First-principles data

crystal  space group  case  measured  theory  remark  result
Sr₂MgAg  P4/mmm  (110) slab, 5.5 Å thin film  -  mBEEF  -  theoretical band gap 0.00 eV
ZnSe  Fm3̄m  -  ZnSe (zincblende, F-43m): bulk modulus = 62 GPa (ultrasonic)  MACE-MPA-0 (machine-learned potential)  -  bulk modulus 71 GPa
Pt9AgCu2  P4/mmm  -  -  r2SCAN meta-GGA  -  lattice constant a 3.901 Å; lattice constant c 11.68 Å
Mg₂Hg₂Te₃Se  Pm  -  -  DFT (PBEsol)  -  mean electron effective mass 0.07 electron masses
Sr₂Au₃Ag  Cm  neutral missing gold atom (v_Au) (site 3 of 3), 24-site supercell, all Δμ = 0 relative to the elemental phases  -  PET-OMat-S (machine-learned potential)  -  formation energy 1.17 eV
MgSc₃Ru₂Ir₂Zn₄  Cm  -  -  SOGGA  -  density of states within about 0.4 eV of the Fermi level 0.481 states/eV per atom
CdSnHg₂Se₄  Pmn2₁  -  -  r2SCAN meta-GGA  doubtful  hole mass (harmonic mean over directions) 0.792 m_e
Ni2In3Sn  Pn-3m  -  -  HSE06 hybrid DFT  -  bulk modulus 92 GPa